Calculated properties

| Crystal | Symmetry | System | Functional | Remark | Result |
|---|---|---|---|---|---|
| NbN | P-6m2 | solute Au atoms, element-rich limits at μ_i = μ_i(pure element) or where a vacancy formation energy reaches zero, other compounds neglected | r2SCAN | this method missed its lab check | Nb-rich equilibrium activation enthalpy of diffusion via V_Nb, with its most stable site as the zero of energy 5.90 eV; equilibrium activation energy Q for diffusion via Nb vacancies in the N-rich limit, measured from its lowest-energy site 3.24 eV |
| V_As near the Al2O3/As-terminated In0.5Ga0.5As(001) interface | - | 1.1 Å into the In0.5Ga0.5As from interface 1, the upper As-terminated (001) face of In0.5Ga0.5As against Al2O3, at a site bonded to 1 Al + 1 Ga + 1 In | HISS | one site in one model; shallow levels aren't counted | most stable defect charge state with the Fermi energy at the valence-band maximum of In0.5Ga0.5As 3 e; thermodynamically stable charge state at E_F = E_CBM in In0.5Ga0.5As 1 e |
| HfZrO4 | Pc | lanthanum substituting for zirconium paired with yttrium substituting for hafnium, polar orthorhombic phase, Hf and Zr in alternate (001) planes, charge 0, atom: O with 1 Hf at 2.06 Å, 1 Zr at 2.15 Å, 1 La at 2.27 Å and 1 Y at 2.29 Å, 2.3 Å from the defect | HSE06 ΔSCF on r²SCAN geometries | such values missed their lab check | O 1s BE shift referenced to the same crystallographic site in the pristine host -0.42 eV; O 1s BE shift referenced to the mean over O sites in the pristine host -0.18 eV |
| aqueous-phase hydrolysis of the Al-N linkage by H3O⁺ in the AlF2(H2O)-NHAl(OH)2(H2O) cluster representing AlN | - | reactants plus 3 explicit H2O, etchant conc. 1 M, hydrolysis route | ωB97M-V/SMD//B3LYP-D4 | this method missed its lab check; the metal has fewer neighbors than in many solids, so may react far more easily than its film; the metal may hold too few waters; ωB97M-V's barriers on metals are below measured ones; forms with a further bridge, which can be much lower, were left out | Gibbs free energy barrier at 25 °C (largest rise from the reactants or any preceding minimum) 62.5 kJ mol⁻¹; base-10 logarithm of the per-bond Eyring rate in s⁻¹ at 25 °C and an etchant concentration of 1 mol L⁻¹ 1.8 |
| heavily doped GaP (F-43m) with 1.56% substitution of Ga by Mg ([Mg] = 3.9×10²⁰ cm⁻³) | - | regularly spaced neutral dopants, constrained to the pristine r2SCAN cell, no SO coupling | TASK on r²SCAN geometries | not checked against measurements | M_rms·V_cell for dopant scattering of holes (q = 0.50 Å⁻¹, states 0.20 eV from E_v) 31 eV Å³ |
| Ti2N | P42/mnm | solute Fe atoms, element-rich limits at μ_i = μ_i(pure element) or where a vacancy formation energy reaches zero, other compounds neglected | r2SCAN | not checked against measurements | equilibrium activation energy for diffusion by the interstitial mechanism, relative to its most stable site (Ti-rich limit) 1.76 eV; equilibrium activation energy for diffusion by the interstitial mechanism, relative to its most stable site (N-rich limit) 3.96 eV |
| atomic Cl coadsorbed with a pre-existing PF3 adlayer (1.8 nm⁻²) on Si-terminated CoSi2(111) | - | 1.12 nm² of surface per periodic cell | optB88-vdW//rev-vdW-DF2 | the same calculation in rev-vdW-DF2 missed its lab check on clean surfaces | adsorbate binding energy (negative = attractive) -3.17 eV; adsorption energy difference from the bare surface (positive if weaker) -0.01 eV |
| clean AlN(10-10) surface | - | Cl atom (in Cl3Ti; bonded to Ti, and to Al of the surface; Cl-Ti 2.55 Å, Cl-surface Al 2.26 Å) of the adsorbed product of the step TiCl4 → TiCl3* + Cl*, adsorption density 1.08 nm⁻² | HSE06 ΔSCF on r²SCAN+rVV10 geometries | not checked against measurements; the product may have lower forms | Cl 2p3/2 XPS chemical shift referenced to the Cl atom bonded to Ti in the free TiCl4 molecule -1.97 eV |